Simulation summary

[r2SCAN] In4La5Ba in P4/mmm, #123: unscreened free-electron (Drude) plasma energy = 2.31 eV, minimum unscreened plasma energy over polarizations = 0.99 eV, position of the lowest plasmon resonance = 10.01 eV, localised surface plasmon Q factor (−ε_1/ε_2) for 633 nm light = 0.29, total solar absorptance of an opaque surface = 38 %, VLT (10 nm film) = 26 %
[r2SCAN] CsRbGa3 in I4/mmm: average volume per atom = 30.8 A^3/atom